Calculated properties

LDA (VWN) predicts that 1T-HfTe2 has a DOS near E_F (about ±0.2 eV) of 0.284 states/eV per atom and an average band velocity magnitude at E_F of 4.283 10⁵ m/s.
MS2 predicts that an ultrathin sheet of CeTe3 (remark: doubtful) has a DOS near E_F (about ±0.2 eV) of 1.312 states/eV per atom and a degree of spin polarisation around E_F of 81.69 %.
rSCAN predicts that InS in No. 186 (remark: doubtful) has a DOS near E_F (about ±0.2 eV) of 0.364 states/eV per atom.
GGA-PBE gives Ni2AgCuIn2 in Amm2 a DOS near E_F (about ±0.2 eV) of 0.489 states/eV per atom.
vdW-DF2 gives Co5Cu in No. 189 a DOS near E_F (about ±0.2 eV) of 0.711 states/eV per atom, a degree of spin polarisation around E_F of -60.68 % and a highest spin moment of any atom of 1.595 μB.
GGA-PBEsol gives O5VW in No. 38 (lattice parameters set to IrWO5 values) a DOS near E_F (about ±0.2 eV) of 0.411 states/eV per atom, a degree of spin polarisation around E_F of 82.76 % and a highest spin moment of any atom of 0.643 μB.
revPBE predicts that Mo3Co in Cmmm has a DOS near E_F (about ±0.2 eV) of 0.704 states/eV per atom and an average band velocity magnitude at E_F of 4.354 10⁵ m/s.
LDA predicts that Ag2Pb in No. 225 has a DOS near E_F (about ±0.2 eV) of 0.378 states/eV per atom and an average band velocity magnitude at E_F of 10.91 10⁵ m/s.